| formula | space group | experiment | functional | result |
|---|---|---|---|---|
| BP | P-6m2 | BP (sphalerite, F-43m): density 2.89 g/cm³ (300 K, pycnometry) | rev-vdW-DF2 | D<sub>calc</sub> 2.175 g/cm³; average nearest-neighbor distance ⟨d<sub>NN</sub>⟩ 1.853 Å; a-axis length 3.210 Å; unit-cell parameter c 7.152 Å; mean distance d<sub>avg</sub> of the 3 nearest atoms from the P site 1.853 Å |
| Nb<sub>4</sub>AlN<sub>5</sub> | R-3m | - | LDA | D<sub>calc</sub> 7.810 g/cm³; average nearest-neighbor distance ⟨d<sub>NN</sub>⟩ 2.126 Å; a-axis length 2.993 Å; unit-cell parameter c 38.53 Å; mean distance d<sub>avg</sub> of the 6 nearest atoms from the Al site 2.053 Å |